First-principles data

Ge2Sb2S5 [P-3m1], two-dimensional (2D) nanosheet, 1L nanosheet by r2SCAN+rVV10 -> cleaving energy 0.3 J m-2